Within rev-vdW-DF2, the band of the Al-N stretch of NH2 bonded to Al (the higher in wavenumber of 2 such; one mode per cell) at the reacting site before the step N-H* + HfCl4 → N-HfCl3* + HCl on AlN(10-10) fully covered with Al–NH2 and N–H groups (one adsorbate per top-layer Al or N) (0.9 nm² cell) (remark: less sure, as it couples to atoms that were held) is found to have a harmonic wavenumber of 744 cm-1.
Within PBEsol ΔSCF on r2SCAN+rVV10 geometries, a surface Ni atom (bonded to 4 Si, and to C and Ni of the adsorbate; 0.3 Å above the adsorbate-free surface's top heavy atom) beside intact adsorbed Ni(CO)4 on clean NiSi(010) (Pnma setting, b the shortest axis) (coverage 0.89 per nm²) (remark: its lab check passed, but had no case like this; the thin slab distorts; the surface is metastable, as it has a lower form; partly dissociated, with a bond stretched by over 18%; at best metastable, as a reacted form is lower) is found to have a core-level Ni 2p3/2 binding-energy shift (relative to the substrate's own line) of 0.05 eV.
Within r2SCAN+rVV10, the etch step *Zr + *OH + HCl(g) + H2O(g) → *Zr-Cl + H2O(g) + H2O(g) (HCl turning OH into H2O, with H2O as the proton's relay) on hydroxylated monoclinic ZrO2 (-111) surface with terminal OH, bridging OH and H2O at 2.3, 2.3 and 2.3 nm⁻² (1.33 nm² cell) is found to have a highest occupied level of the slab (before the step, relative to vacuum) of -6.65 eV, a lowest unoccupied level of the slab (before the step, relative to vacuum) of -2.17 eV, a highest occupied level of the slab (after the step, with any gaseous product gone, relative to vacuum) of -6.85 eV and a lowest unoccupied level of the slab (after the step, with any gaseous product gone, relative to vacuum) of -2.41 eV.
subsurface H interstitial in Si-terminated C49-TiSi2(021) (axes a < c < b, the most weakly bound atom of an adsorbed layer of 9.8 H atoms/nm² (8 per cell), with the others left on the surface, most stable site up to 2.37 Å deep) was studied in BEEF-vdW on rescaled rev-vdW-DF2 geometries (remark: the same calculation in rev-vdW-DF2 missed its lab check on pure metals; the real surface would probably be partly covered by its own adatoms; metastable, as a structure with another adatom moved lies lower), where its energy relative to H on the surface equals 1.14 eV.
An In atom (bonded to 5 O; 2.96 Å from the defect) at an O vacancy (charge 0; the missing O was bonded to 3 In and 1 Zn; nearest metals In at 2.0 Å, In at 2.1 Å, In at 2.5 Å, Zn at 2.8 Å and In at 3.0 Å) in amorphous InZnO_x (In/Zn = 2/1) was studied in DFT-r2SCAN (remark: such values missed their lab check, which had only other elements; a learned potential made the glass; it may ionize in a larger cell), where its quadrupole coupling C_Q of ¹¹⁵In equals -212 MHz and its field-gradient asymmetry η equals 0.34.
A surface Si atom (bonded to 3 O, and to O of the adsorbate; 1.6 Å below the adsorbate-free surface's top heavy atom) beside reacted O3 (split into H2NO (with NH2 from the slab, with no bond to the surface) and O2 (on Si)) on α-cristobalite SiO2(101) surface with 4.9 NH2 groups per nm² (coverage 0.61 per nm²) was studied in r2SCAN on r2SCAN+rVV10 geometries (remark: one of several forms of this termination; the surface is metastable, as it has a lower form; other products may be lower), where its Bader charge of Si (ground state) equals 3.21 e and its Bader charge of Si (with the core hole, counting its charge) equals 3.46 e.
Within r2SCAN+rVV10, a rearranged form of fluorinated α-Al2O3(1-102), with terminal F and bridging F, after adsorbing 3.3 HF per nm² (1.22 nm² cell) (remark: a rebuilt layer, which a real surface needn't reach) is found to have a mean Bader charge before the modification (surface O bonded to 1 H of the added atoms) of -1.71 e, a mean Bader charge after the modification (surface O bonded to 1 H of the added atoms) of -1.50 e, a mean length of the intact back bonds to Al before the modification (surface O bonded to 1 H of the added atoms) of 1.767 Å and a mean length of the intact back bonds to Al after the modification (surface O bonded to 1 H of the added atoms) of 1.913 Å.
Within harmonic transition-state theory on RPBE//rev-vdW-DF2, the reaction Mo(PhMe)2* → Mo(cyclo[C(CH2)CHCHCHCHCH])(PhMe)* + H* on Mo(110) precovered with 9.1 O per nm² (1.75 nm² cell) (remark: the barrier may be too high, as the path starts above the reactants' lowest state; the layer rearranges into a higher form than its reference, and a lower one may exist) is found to have a log10 of the backward rate constant in s⁻¹ (300 °C, per site at unit coverages) of -1.7.